Computed values

We ran TM on Zr6C5O (#12) and found that its N(E) within ~0.4 eV of E_F is 0.231 states/eV per atom.

We ran HSE06 on the (110) surface of Mn2Fe3Pd3Ni2 (P4mm) (5.7 Å film) (remark: not the ground state) and found that its computed bandgap is 0.00 eV.